First-principles data

DFT (r2SCAN) predicts that the (102) surface of Mn2Al in I4/mmm has a surface formation energy of 1.64 J m-2.
r2SCAN+rVV10 predicts that C₄N₄S₃(100) in Pbcn, No. 60 has a surface formation energy of 0.14 J m-2.
DFT (r2SCAN) gives the (11-20) surface of Fe5Ge in P-3m1 a surface formation energy of 2.03 J m-2.
DFT (r2SCAN) predicts that Cs₂Li₂SiO₄(001) in P1̄, No. 2 has a surface formation energy of 0.30 J m-2.
r2SCAN+rVV10 predicts that Na₂OsO₄(213̄1) in P6̄2m, No. 189 (remark: perhaps lowered by a distortion) has a surface formation energy of 0.91 J m-2.
DFT (r2SCAN) gives the (10-1) surface of alpha-SrSiO3 in C2/c a surface formation energy of 0.73 J m-2.
DFT (r2SCAN) gives the (131) surface of Th3GeSi in Cmmm a surface formation energy of 1.31 J m-2.
DFT (r2SCAN) gives Hf₂GaSi(012) in P2₁/m, No. 11 a surface formation energy of 1.75 J m-2.
DFT (r2SCAN) gives Ta₃Mn₇FeAl(0001) in P3m1, No. 156 a surface formation energy of 2.18 J m-2.
DFT (r2SCAN) gives pyrochlore Lu₂Sn₂O₇(110) a surface formation energy of 2.03 J m-2.
DFT (r2SCAN) gives TiMoN₂(001) in P4/mmm, No. 123 (remark: perhaps lowered by a distortion) a surface formation energy of 1.21 J m-2.
DFT (r2SCAN) predicts that CsLi₂(OH)₃(130) in Cmcm, No. 63 has a surface formation energy of 0.21 J m-2.